First-principles data

A Ti atom occupying an In lattice site in In3AlAs4 in P-43m (chemically ordered alloy) was studied in r2SCAN+rVV10, where its nearest-neighbour Ti–As distance, charge state +1 equals 2.49 Å, its magnitude of the Ti displacement from its lattice site for defect charge +1 equals 0.01 Å, its nearest-neighbour Ti–As distance, charge state 0 equals 2.53 Å and its magnitude of the Ti displacement from its lattice site for defect charge 0 equals 0.01 Å.